First-principles data

GdₓY₁₋ₓVO₄ (x = 0.25) (I4₁/amd), random alloy / r2SCAN / formation energy from the elements: -3.28 eV atom⁻¹
PbAc₂Br₈ (C2/m) / r2SCAN+rVV10 / formation energy from the elements: -1.97 eV atom⁻¹
Nb3Te0.25Bi0.75 (Pm-3n), random alloy / r2SCAN / formation energy from the elements: -0.10 eV atom⁻¹
Ag2CO3 (C2/c) / r2SCAN+rVV10 / formation energy from the elements: -0.85 eV atom⁻¹; vs observed: Ag2CO3 (P21/m): formation enthalpy = -506.14 kJ/mol, or -0.8743 eV/atom (298 K)
VO(AsO4) (Pnma) / r2SCAN / formation energy from the elements: -1.86 eV atom⁻¹
LuAgAu₃ (I4/m), random alloy / r2SCAN / formation energy from the elements: -0.55 eV atom⁻¹
Ge4Se3S (Pmn21) / r2SCAN / formation energy from the elements: -0.16 eV atom⁻¹
Mn0.5Rh0.5Sn2 (I4/mcm), random alloy / r2SCAN / formation energy from the elements: -0.16 eV atom⁻¹
double perovskite NaPr₂IrO₆ / r2SCAN / formation energy from the elements: -2.44 eV atom⁻¹
skippenite (Bi₂TeSe₂) (R3̄m) / r2SCAN+rVV10 / formation energy from the elements: -0.35 eV atom⁻¹; vs observed: formation enthalpy = -128 kJ/mol, or -0.265 eV/atom
Ca₂Hf₃O₈ (C2/m) / r2SCAN / formation energy from the elements: -3.63 eV atom⁻¹
ScNiPdSn (Fm3̄m), random alloy / r2SCAN / formation energy from the elements: -0.69 eV atom⁻¹
BiSb₇Te₁₂ (C2/m) / r2SCAN+rVV10 / formation energy from the elements: -0.15 eV atom⁻¹
MgZnSi₂As₄ (I4̄) / r2SCAN / formation energy from the elements: -0.34 eV atom⁻¹
MgₓZn₁₋ₓSe (x = 0.489) (F4̄3m), random alloy / r2SCAN+rVV10 / formation energy from the elements: -1.12 eV atom⁻¹
Ti₂TeSe₃ (Pm) / r2SCAN+rVV10 / formation energy from the elements: -1.19 eV atom⁻¹
HfNb₂Te₂ (I4/mmm) / r2SCAN+rVV10 / formation energy from the elements: -0.46 eV atom⁻¹
B2S3 (R-3c) / r2SCAN+rVV10 / formation energy from the elements: -0.40 eV atom⁻¹; vs observed: B2S3 (phase not stated): formation enthalpy = -252.2 kJ/mol (298.15 K)
AmSb (Fm3̄m) / r2SCAN+rVV10 / formation energy from the elements: -0.98 eV atom⁻¹
Ni₁.₁₆₇Zn₁.₈₃₃V₂O₈ (Cmce), random alloy / r2SCAN+U / formation energy from the elements: -2.01 eV atom⁻¹
Cu₂SiS₃ (Cmc2₁) / r2SCAN / formation energy from the elements: -0.55 eV atom⁻¹
Mg₃ZnO₄ (Cm) / r2SCAN / formation energy from the elements: -2.56 eV atom⁻¹
Cu2GeSe0.733S2.267 (Imm2), random alloy / r2SCAN / formation energy from the elements: -0.38 eV atom⁻¹
FeₓCo₁₋ₓTi₂S₄ (x = 0.467) (C2/m), random alloy / r2SCAN (remark: One of its two starts of the spins gave no result, and may have been far lower, so its energies are only upper limits) / formation energy from the elements: -1.33 eV atom⁻¹
Cu₂Zn₀.₂₅Mg₀.₇₅SiSe₄ (Pmn2₁), random alloy / r2SCAN / formation energy from the elements: -0.60 eV atom⁻¹
PbₓCa₁₋ₓTe (x = 0.486) (Fm3̄m), random alloy / r2SCAN+rVV10 / formation energy from the elements: -1.21 eV atom⁻¹
In0.75Ga6.25Te10 (R32), random alloy / r2SCAN+rVV10 / formation energy from the elements: -0.39 eV atom⁻¹
SrRuO₄ (I4₁/a) / r2SCAN / formation energy from the elements: -1.81 eV atom⁻¹
InN₁₋ₓAsₓ (x = 0.062) (P6₃mc), random alloy / r2SCAN / formation energy from the elements: -0.07 eV atom⁻¹
TiPt0.75Ir2.25 (Pm-3m), random alloy / r2SCAN / formation energy from the elements: -0.83 eV atom⁻¹
AlₓHf₁₋ₓB₂ (x = 0.75) (P6/mmm), random alloy / r2SCAN / formation energy from the elements: -0.23 eV atom⁻¹
Sr2Cr0.75Al0.25TaO6 (Fm-3m), random alloy / r2SCAN+U (remark: The cell didn't keep the structure that is given, since the atoms of one kind of site moved 0.18 Å together, so its values are those of a distorted form) / formation energy from the elements: -3.27 eV atom⁻¹